Computed values

Within HSE06, As1 Cd1 Ge1 P1 Sn1 (space group P1) is found to have an E$_{f}$ of -0.05 eV per atom.
SrCuS$_{2}$ (strontium copper sulfide) (space group Cmcm) was studied in r2SCAN, where its E$_{f}$ equals -1.32 eV per atom.